DFT results

A S-on-Zn antisite defect (SZn) in zinc-blende ZnS (in the q = 0 charge state) was studied in r2SCAN (remark: such values missed their lab check, which had only other elements), where its initial-state S 2p binding-energy shift from the perfect crystal (mean over 3 atoms 3.8 Å from the defect's centre) equals 0.05 eV, its initial-state Zn 2p binding-energy shift from the perfect crystal (one atom 3.8 Å from the defect's centre) equals 0.19 eV, its initial-state Zn 2p binding-energy shift from the perfect crystal (mean over 3 atoms 3.9 Å from the defect's centre) equals 0.19 eV, its initial-state Zn 2p binding-energy shift from the perfect crystal (one atom 4.1 Å from the defect's centre) equals -0.05 eV, its initial-state Zn 2p binding-energy shift from the perfect crystal (one atom 4.4 Å from the defect's centre) equals -0.27 eV and its initial-state Zn 2p binding-energy shift from the perfect crystal (mean over 2 atoms 4.5 Å from the defect's centre) equals -0.30 eV.
Within r2SCAN, the complex formed by a Ti-on-Mo substitution and an O-on-S substitution (TiMo–OS) in molybdenite (MoS<sub>2</sub>) (space group P6<sub>3</sub>/mmc) (2H phase, at the experimental lattice parameters, q = -2) (remark: such values missed their lab check, which had only other elements) is found to have an initial-state S 2p binding-energy shift from the perfect crystal (one atom 2.4 Å from the defect's centre) of -1.40 eV, an initial-state Mo 3d binding-energy shift from the perfect crystal (mean over 2 atoms 2.4 Å from the defect's centre) of -0.73 eV, an initial-state S 2p binding-energy shift from the perfect crystal (mean over 2 atoms 2.6 Å from the defect's centre) of -1.38 eV, an initial-state S 2p binding-energy shift from the perfect crystal (mean over 2 atoms 3.2 Å from the defect's centre) of -1.35 eV, an initial-state Mo 3d binding-energy shift from the perfect crystal (mean over 2 atoms 3.4 Å from the defect's centre) of -0.95 eV and an initial-state S 2p binding-energy shift from the perfect crystal (mean over 2 atoms 3.4 Å from the defect's centre) of -0.82 eV.